Calculated properties

[LAK on r2SCAN geometries] InGaZnO4 (amorphous, low density, 5.53 g/cm³), O atom (bonded to 1 In, 1 Ga and 1 Zn; 3.06 Å from the defect) at an O vacancy (charge +2; the missing O was bonded to 1 In, 1 Ga and 1 Zn; nearest metals Ga at 1.8 Å, Zn at 1.8 Å, In at 2.2 Å, Zn at 2.8 Å and Zn at 3.3 Å) (remark: such values missed their lab check; a learned potential made the glass): NQCC C_Q for ¹⁷O = 4.03 MHz